| compound | case | theory | shortest intermolecular In-F contact [Å] |
|---|---|---|---|
| solid In2(C7H10F6NO2)2(Me)4 (C7H10F6NO2 has SMILES COCCNCC([O-])(C(F)(F)F)C(F)(F)F) | molecular crystal, space group P21/c, 2 formula units per primitive cell | rev-vdW-DF2 | 4.20 |
| solid In2(C6H9F3NO)2(Me)4 (C6H9F3NO has SMILES CC(C)(C)N=C([O-])C(F)(F)F) | molecular crystal, space group P21/c, 2 formula units per primitive cell, hypothetical packing copied from the Al analogue, an ordered model of a disordered crystal | rev-vdW-DF2 | 3.72 |